Q: What does DFT-LDA give for NdGeSi (space group #74) ((001)-plane biaxial strain: -4.5%)?
A: The net magnetization is 1.14 μB per atom.

Q: What does DFT (PBEsol) give for K4HgCS (space group R3m) (-2% biaxial strain in the (0001) plane)?
A: The E(ε) − E(0) is 4.569 meV atom⁻¹ and the mean in-plane stress (negative in compression) is -0.939 GPa.

Task: estimate the r2SCAN meta-GGA result for PbBeS2 (space group P3m1).
Answer: ρ 5.094 g/cc, mean nearest-neighbour (NN) spacing 2.317 Å, lattice constant a 3.638 Å, lattice constant c 7.973 Å and average of the 4 shortest interatomic distances from the Be site 2.192 Å

Task: estimate the HSE06 hybrid DFT result for a 2D sheet of Bi₃SbTe₆ (strained -3% along both in-plane axes).
Answer: computed E_gap 1.44 eV

Task: estimate the DFT (PBE) result for half-Heusler ZrNiGe.
Answer: C44 79.69 GPa

Task: estimate the PBE0 result for InGaAs2 (space group P3m1).
Answer: computed E_gap 1.00 eV
When Ga0.5In0.5As (alloy, F-43m) is measured, the band gap is 0.81 eV.

Task: estimate the PBE+D3(BJ) result for CuBiBr₂I₂ (space group #10) (at 1.5 GPa) (remark: doubtful).
Answer: electron band mass 0.45 m_e

Task: estimate the DFT (PBE) result for Cu2H2OS (space group Pm) (+1.6% biaxial strain in the (001) plane) (remark: without LO-TO splitting).
Answer: maximum zone-center phonon frequency (no LO-TO splitting) 3609 cm-1

Q: What does DFT (PBEsol) give for the strontium silicide SrSi₂ (space group #166)?
A: The frequency of the lowest Γ-point optical mode (negative values denote imaginary frequencies) is 127.9 cm-1.

Q: What does MACE-MPA-0+D3(BJ) (machine-learned potential) give for ordered Hf₀.₇₅Ti₀.₂₅O₂ (space group #115)?
A: The E_f is -3.57 eV per atom.

Q: What does DFT (PBE) give for a 2D sheet of GeSe (in the GeS lattice) (remark: doubtful: it relaxed to a cell whose proportions differ from the given one's by over 8%)?
A: The electron affinity χ is 3.67 eV.

Q: What does rev-vdW-DF2 give for h-BN (space group #194)?
A: The frequency of the lowest Γ-point optical mode (negative values denote imaginary frequencies) is 36.01 cm-1.